formula	symmetry	functional	result	measured
gaspéite (NiCO3)	-	r2SCANh	lattice parameter a 4.585 Å; unit cell dimension c 14.659 Å	a = 4.608, c = 14.805 Å (calcite type)
P2Se5	P2_1/c	r2SCAN-L	lattice parameter a 7.061 Å; unit-cell parameter b 21.019 Å; unit cell dimension c 5.937 Å; interaxial angle β 113.96 °	-